First-principles data

crystal & symmetry & case & functional & remark & result \\
\hline
monoclinic ZrO2 & P21/c & Ni on Zr's site, charge -1, spin 1/2, about C1 symmetry, nucleus: O with 3 Zr at 2.13 to 2.39 Å and 1 Ni at 2.19 Å, 2.19 Å from the atom with the most spin & r2SCAN on HSE06 geometries & - & quadrupole coupling eQVzz/h of ¹⁷O -2.97 MHz; net spin on the atom (in its Voronoi cell) -0.015 electrons \\
single interstitial Bi atom in a-Mo$_{2}$C & - & relaxed from the largest voids, site-averaged & PBEsol on r2SCAN geometries & the same calculation in r2SCAN missed its lab check; a learned potential made the glass; other atoms move most in some hops; single hops understate the barrier to diffusion & barrier of the easiest single hop 2.17 eV; solution energy at the easiest hop's saddle (against bulk Bi) 5.22 eV \\
bare β-Si3N4(10-10) & - & surface N atom (bonded to 3 Si; 2.0 Å below the adsorbate-free surface's top heavy atom; N-Si 1.75 to 1.77 Å; one of 2 alike) beside intact adsorbed SiMe3(NMe2), coverage 0.76 per nm² & HSE06 ΔSCF on r2SCAN+rVV10 geometries & its lab check passed, but had no case like this; a bond of the surface opens & core-level N 1s binding energy (from the vacuum level of the adsorbate-free surface, calibrated to one measured line) 403.30 eV; core-level N 1s binding-energy shift (relative to the substrate's own line) -0.29 eV \\
θ-Al$_{2}$O$_{3}$ & C2/m, No. 12 & ($\mathrm{Mg_{Al}}$ + $\mathrm{Si_{Al}}$) complex, charge +1, spin 1/2, on the Al site with 4 O at a mean 1.77 Å and the Al site with 6 O at a mean 1.93 Å, about C1 symmetry, nucleus: Si with 4 O at 1.62 to 1.67 Å, part of the defect, 4.38 Å from the atom with the most spin & r2SCAN on HSE06 geometries & HSE06, which gave the structure, may spread the hole too far & net spin on the atom (in its Voronoi cell) 0.000 electrons \\
the aqueous cleavage of the Sn-N bond of SnF3-NHSn(OH)3 (a cluster model of the oxidised surface of a nitride of Sn) by HF & - & 3 further explicit waters, etchant at 1 mol/L, a path on which the metal first binds the new group & ωB97M-V/SMD//B3LYP-D4 & this method missed its lab check; includes the metal's uptake of water; the metal may hold too few waters; forms with a further bridge, which can be much lower, were left out & electronic energy of the reactant complex relative to the separated reactants -241.2 kJ/mol; electronic energy of the first transition state relative to the separated reactants (Sn-F forms and 2 H transfers) -172.8 kJ/mol; electronic energy of the intermediate relative to the separated reactants (with the bond whole and a new group other than water on the metal) -280.0 kJ/mol; electronic energy of the product complex relative to the separated reactants -285.9 kJ/mol \\
H-loss step C$_{2}$H$_{2}$* → CHC* + H* on the ScSi(010) slab (Sc/Si-terminated, bulk cell edges c < a < b) & - & - & rev-vdW-DF2 & - & C-H distance in the transition state (breaking bond) 1.70 Å; magnitude of the transition state's imaginary frequency (rigid slab) 809 cm-1; net Bader charge on the adsorbate in the transition state -2.18 e; zero-point correction to the forward barrier -0.20 eV \\
2×1-reconstructed (100) face of silicon with one hydrogen atom chemisorbed on every dimer atom & - & band of the symmetric C-H stretch of CH3 bonded to C (6 modes per cell) at the reacting site after the step Si-H* + Hf(NEt2)4 → Si-Hf(NEt2)3* + HNEt2, 1.2 nm² supercell & rev-vdW-DF2 & the product may have lower forms & harmonic wavenumber (intensity-weighted mean) 2935 cm-1 \\
ferroelectric orthorhombic HfO$_{2}$ & - & ($\mathrm{La_{Hf}}$ + $\mathrm{La_{Hf}}$) complex, charge -1, spin 1/2, about C1 symmetry, nucleus: Hf with 7 O at 2.03 to 2.23 Å, 2.23 Å from the atom with the most spin & r2SCAN on HSE06 geometries & this charge is never the stable one; the defect's images may have set the spin's place; the electron may be partly the host's own; the isotropic part lacks core polarization & isotropic ¹⁷⁷Hf hyperfine coupling a -8.80 MHz; axial ¹⁷⁷Hf hyperfine coupling b (A∥ = a + 2b) 0.27 MHz \\
reaction MoO2(acac)2(g) + 1/3 H2O(g) → Mo(s) + 19/3 CO(g) + 11/3 CH4(g) & - & acac: acetylacetonate & optB88-vdW//rev-vdW-DF2 & this method missed its lab check, putting depositions too far uphill & electronic reaction energy 7.03 eV; reaction free energy with each gas at 1 bar (200 °C) 0.08 eV; reaction free energy with each gas at 1 bar (300 °C) -1.22 eV; reaction free energy with each gas at 1 bar (400 °C) -2.50 eV \\
hydroxyl-covered wurtzite-type ZnO(0001) bearing 5.6 bridge-bonded OH groups per square nanometer & - & surface O atom (bonded to H and 2 Zn; 0.3 Å above the adsorbate-free surface's top heavy atom) beside intact adsorbed PH3, surface coverage 0.92 nm⁻² & r2SCAN+rVV10 & the slab has an unscreened polarization field; a bond of the surface opens & bond length O-H 0.96 Å; bond length O-Zn 2.11 Å \\
bare anatase TiO2(101) & - & C atom (bonded to H, C and S; one of 2 alike) of intact adsorbed thiophene, coverage 0.86 per nm² & r2SCAN ΔSCF on r2SCAN+rVV10 geometries & its lab check passed, but had no case like this & core-level C 1s binding energy (from the vacuum level of the adsorbate-free surface, calibrated to one measured line) 290.23 eV \\
gallium zinc oxide (amorphous, 5 Ga per 1 Zn) & - & O atom (bonded to 3 Ga; 3.94 Å from the defect) at an O vacancy (charge +2; the missing O was bonded to 3 Ga; nearest metals Ga at 2.0 Å, Ga at 2.1 Å, Ga at 2.7 Å, Ga at 2.7 Å and Zn at 3.2 Å) & LAK on r2SCAN geometries & such values missed their lab check; a learned potential made the glass & quadrupole coupling C_Q of ¹⁷O 5.21 MHz \\
low-density amorphous InGaZnO$_{4}$ (5.53 g/cm³) & - & Zn atom (neighbours O at 2.00, 2.03, 2.07 and 2.19 Å; H at 1.78 Å; nearest metal Ga at 2.87 Å; 1.78 Å from the defect) at an O vacancy holding one H (charge 0; as H on metal; the missing O was bonded to 1 Ga and 2 Zn; nearest metals Zn at 1.6 Å, Zn at 1.8 Å, Ga at 2.2 Å, Zn at 3.3 Å and Ga at 3.3 Å) & LAK on r2SCAN geometries & not checked against measurements; a learned potential made the glass; the isotropic part lacks core polarization; this form is never the stable one in HSE06 & isotropic ⁶⁷Zn hyperfine coupling 40.5 MHz; principal ⁶⁷Zn hyperfine value (smallest in size) 38.2 MHz; principal ⁶⁷Zn hyperfine value (middle in size) 38.8 MHz; principal ⁶⁷Zn hyperfine value (largest in size) 44.7 MHz \\
Hf$_{0.5}$Zr$_{0.5}$O$_{2}$/SiO$_{2}$ bilayer on (001) silicon & - & Zr atom (bonded to 6 O at 1.94 to 2.64 Å; 4.2 Å from the defect's centre; 4.7 Å into the amorphous Hf0.5Zr0.5O2 from the SiO2/Hf0.5Zr0.5O2 interface nearest the channel's upper face) at interstitial H (charge +1; 1.4 Å into the amorphous Hf0.5Zr0.5O2 from the SiO2/Hf0.5Zr0.5O2 interface nearest the channel's lower face) in a stack & r2SCAN ΔSCF on HSE06 geometries & atoms' shifts narrowly missed their lab check; one small model of the interface; a final state kept from drawing electrons into an empty level & core-level Zr 3d binding-energy shift (relative to the mean line inside the amorphous Hf0.5Zr0.5O2 without the defect) -0.04 eV \\
indium gallium oxide (amorphous, 2 In per 1 Ga) & - & O atom (bonded to 2 In and 2 Ga; 2.54 Å from the defect) at interstitial H (charge +1; as a hydroxyl; nearest metals In at 2.5 Å, In at 2.7 Å, Ga at 2.7 Å, In at 2.7 Å and In at 2.9 Å) & r2SCAN & not checked against measurements; a learned potential made the glass; without the cell's charged background, about 0.2 eV higher per unit of positive charge; with the core hole its sign may differ & initial-state O 1s binding-energy shift (relative to its element's mean in the defect-free film) 0.44 eV; initial-state O 1s binding-energy shift (relative to the same atom without the defect) 0.10 eV \\
(111) facet of In$_{2}$O$_{3}$ in the bixbyite structure, hydroxylated to 3.4 bridging OH per nm² & - & C atom (in C6H18N3Sn; bonded to 3 H and N; one of 6 alike) of the adsorbed product of the step O-H* + Sn(NMe2)4 → O-Sn(NMe2)3* + HNMe2, surface coverage 0.56 nm⁻² & r2SCAN ΔSCF on r2SCAN+rVV10 geometries & its lab check passed, but had no case like this; the product may have lower forms & core-level C 1s binding energy (from the vacuum level of the adsorbate-free surface, calibrated to one measured line) 290.04 eV \\